Simulation summary

Hf2Co2Au (space group P4/mbm, tetragonal), (101) facet, 10.2 Å slab; r²SCAN+rVV10; average DOS within approximately ±0.2 eV of the Fermi level 0.759 states/eV per atom
V3Cr2Ru (space group P4/mmm, tetragonal), (101) facet, 8.3 Å slab; r²SCAN; average DOS within approximately ±0.2 eV of the Fermi level 0.805 states/eV per atom
Hf3PtCu2Zn3 (space group P-62m, hexagonal); GAM; average DOS within approximately ±0.2 eV of the Fermi level 0.952 states/eV per atom
WPd4Au (space group Pmmm, orthorhombic), (110) facet, 9.1 Å slab; HSE12; average DOS within approximately ±0.2 eV of the Fermi level 0.314 states/eV per atom
Sc2ZnGa, slab cut parallel to the (110) plane, t ≈ 9 Å, outermost Ga atoms replaced with Au; HSE06; average DOS within approximately ±0.2 eV of the Fermi level 0.535 states/eV per atom
TaMo4S10 (space group Cm, monoclinic), 2D sheet, 1L nanosheet; r²SCAN+D3(BJ); average DOS within approximately ±0.2 eV of the Fermi level 0.217 states/eV per atom
Zr3IrRh2Zn3 (space group P-62m); r²SCAN+SOC; average DOS within approximately ±0.2 eV of the Fermi level 0.742 states/eV per atom
Ta3In, slab cut parallel to the (110) plane, t ≈ 7 Å, outermost In atoms replaced with Pb; r²SCAN; average DOS within approximately ±0.2 eV of the Fermi level 0.827 states/eV per atom
Ti6PtGe2 (space group P-62m), (10-10) surface, 6.2 Å film; GAM; average DOS within approximately ±0.2 eV of the Fermi level 1.575 states/eV per atom
Rh2Co5 (space group R-3m, rhombohedral); r²SCAN; average DOS within approximately ±0.2 eV of the Fermi level 0.968 states/eV per atom; spin polarisation near the Fermi level -67.48 %; maximum local spin moment 2.062 μ_B
Sc4ZrPd5 (space group P4/mmm, tetragonal); HSE06; average DOS within approximately ±0.2 eV of the Fermi level 0.586 states/eV per atom
MoPt2 (space group Immm), (110) surface, 13.5 Å film; GGA-PBEsol; average DOS within approximately ±0.2 eV of the Fermi level 0.721 states/eV per atom
NbNi4P2 (space group P42/mnm), (001) surface, 7.0 Å film; GGA-PBEsol; average DOS within approximately ±0.2 eV of the Fermi level 0.794 states/eV per atom
Ti2WCo3Ge3 (space group Amm2), (010) surface, 15.7 Å film; HSEsol; average DOS within approximately ±0.2 eV of the Fermi level 0.215 states/eV per atom; spin polarisation near the Fermi level 24.34 %; maximum local spin moment 1.797 μ_B
SrCaAu2Sn2 (space group P-3m1, trigonal), (11-20) facet, 7.2 Å slab; LDA; average DOS within approximately ±0.2 eV of the Fermi level 0.563 states/eV per atom
TaPd5Zn4 (space group P4/mmm); HSE06; average DOS within approximately ±0.2 eV of the Fermi level 0.274 states/eV per atom
L10 CoNi; mBEEF; average DOS within approximately ±0.2 eV of the Fermi level 0.629 states/eV per atom; mean magnitude of the group velocity on the Fermi surface 4.887 10⁵ m/s; spin polarisation near the Fermi level -60.19 %; maximum local spin moment 1.918 μ_B [lab value: CoNi (Fm-3m): ordered moment 1.8 μB (for Co, neutron diffraction)]
LaAuSn (space group P6_3mc, hexagonal); HSE06; average DOS within approximately ±0.2 eV of the Fermi level 0.182 states/eV per atom
CuP4 (space group P2_1/c, monoclinic), (010) facet, 4.8 Å slab; r²SCAN; average DOS within approximately ±0.2 eV of the Fermi level 0.417 states/eV per atom
V5GaAl2 (space group I4/mmm), (100) surface, 9.1 Å film; HISS; average DOS within approximately ±0.2 eV of the Fermi level 0.469 states/eV per atom
Mg2TiAu3 (space group P4/mmm, tetragonal), (110) facet, 8.9 Å slab; GGA-PBEsol; average DOS within approximately ±0.2 eV of the Fermi level 0.639 states/eV per atom; maximum local spin moment 0.664 μ_B
Zr2Ni4ZnAl (space group P-3m1, trigonal); r²SCAN-L; average DOS within approximately ±0.2 eV of the Fermi level 0.700 states/eV per atom
Sc6Te2Se (space group C2/m, monoclinic), (010) facet, 3.8 Å slab; r²SCAN; average DOS within approximately ±0.2 eV of the Fermi level 1.240 states/eV per atom
Y3PtAl3Ge2 (space group P-62m); HISS+SOC; average DOS within approximately ±0.2 eV of the Fermi level 0.341 states/eV per atom